wz-ZnS with a cation-site Cd concentration of 50%, fully relaxed, one Zn₂₄Cd₂₄S₄₈ SQS, uniform switching through the layered hexagonal (P6_3/mmc) structure
functional: HSE06 on r2SCAN+rVV10 geometries
calculated Eg (at the transition state): 2.42 eV

Nd-doped polar orthorhombic ZrO₂ (Pca2₁) with Nd on 6.25% of cation sites and charge-compensating vacancies on 1.56% of O sites, uniform switching with polar-spacer interchange, (111) film, ε_biax = 0%, one quasirandom Zr₃₀Nd₂O₆₃ cell
functional: HSE06 on r2SCAN+rVV10 geometries
remark: 4f levels left out
calculated Eg (at the transition state): 5.04 eV